crystal; symmetry; case; theory; remark; result
clean GaAs(111)B-(2×2) surface; -; reaction Ga(C2H5)3(g) → Ga(C2H5)2* + C2H5* (dissociative adsorption) at two atoms of one trimer (bare As and bare As), lateral cell area of 1.66 nm²; r2SCAN+rVV10; not checked against measurements; "pre-reaction adsorption energy, negative when bound -0.79 eV; reaction energy ΔE, separated reactants → product, at the most favorable site found -1.31 eV"
α-aluminum(III) oxide; R-3c; C_{O}-Mg_{Al} pair, charge 0, spin 1/2, about C1 symmetry, nucleus: Al with 5 O at 1.79 to 2.06 Å and 1 C at 2.00 Å, 2.0 Å from the atom with the most spin; HSE; the isotropic part lacks core polarization; "isotropic ²⁷Al HFCC 14.9 MHz; ²⁷Al dipolar hyperfine coupling b (A_∥ = a_iso + 2b) 5.55 MHz"